DFT results

Compound	Symmetry	System	Theory	Remark	Result	observed
CdZn3S3Se	R3m	+1.5% shear strain between [0001] and [11-20]	PET-MAD-S 1.6 (machine-learned potential)	-	lowest zone-center optical phonon frequency (negative if imaginary) 39.41 1/cm	-
Sr3La3P3Te2Se	Cm	-	optB88-vdW	doubtful: it includes the strain energy of another functional's geometry	formation energy from the elements -1.79 eV/atom	-
Cs3CdH5	I4/mcm	-	mBEEF	-	formation energy from the elements -0.28 eV/atom	-
Y2BiSbSe6	Pm	-	r2SCAN	-	formation energy from the elements -1.23 eV/atom	-
CaCo2Ge2	Fmmm	-	rev-vdW-DF2	-	electronic DOS in a window of about ±0.4 eV centered on the Fermi energy 0.573 states/eV per atom	-
monoclinic InCl3 (indium chloride)	C2/m	-	r2SCAN+D4	-	formation energy from the elements -1.45 eV/atom	formation enthalpy -128.5 kcal/mol (298 K)
monoclinic LiZrAsO5	C2/c	-	r2SCAN	without LO-TO splitting	highest Γ-point phonon frequency 927 1/cm	-
orthorhombic SrCd2O3 (strontium cadmium oxide)	Immm	-	HSE06	-	calculated bandgap 1.33 eV	-
monoclinic MgCd2ZnS4 (magnesium cadmium zinc sulfide)	Pm	-	PBEsol	-	average ε_∞ 5.586; mean long-wavelength refractive index 2.364	-
orthorhombic Ga2Al3N5 (gallium aluminum nitride)	Imm2	-	r2SCAN	-	cell volume per atom 10.8 A^3/atom	-
rhombohedral YZrN2 (yttrium zirconium nitride)	R-3m	-	r2SCAN+D3(BJ)+SOC	-	formation energy from the elements -2.06 eV/atom	-
tetragonal K2Mg2AsP	P4mm	superlattice with a 1 + 1 repeat	LAK	doubtful: it includes the strain energy of another functional's geometry	formation energy from the elements -0.78 eV/atom	-
Cs2ZnCl2Br2	I4/mmm	-	r2SCAN	-	cell volume per atom 33.4 A^3/atom	-
orthorhombic ZnPb2S3 (zinc lead sulfide)	Immm	-	MACE-MPA-0 (machine-learned potential)	-	formation energy from the elements -0.45 eV/atom	-
orthorhombic Lu4S3O4	Amm2	cell parameters taken from Y4S3O4	PBEsol	without LO-TO splitting	highest Γ-point phonon frequency 544 1/cm	-
tetragonal LaAu2Sn2 intermetallic	I4/mmm	-	MACE-MPA-0 (machine-learned potential)	-	lowest zone-center optical phonon frequency (negative if imaginary) -43.21 1/cm	-